Calculated properties

| Formula | Symmetry | Method | Result |
|---|---|---|---|
| RuCoZrSc | F-43m, No. 216 | r²SCAN | DOS at EF 0.32 per eV per atom |
| K4Mg2SnGe | Amm2 | r²SCAN | computed lowest direct bandgap 0.62 eV; computed band gap including spin-orbit coupling 0.31 eV |
| Co6Sc12Te | Im-3, No. 204 | r²SCAN | mean Bader effective charge QB of Co -1.97 e; mean Bader effective charge QB of Te -1.77 e |
| In2Ag4MgLa | R-3m, No. 166 | r²SCAN | electron occupation of the 5s subshell per indium atom 1.4; occupied In 5s band center relative to the Fermi level -5.78 eV; electron occupation of the 5p subshell per indium atom 2.8; occupied In 5p band center relative to the Fermi level -2.42 eV |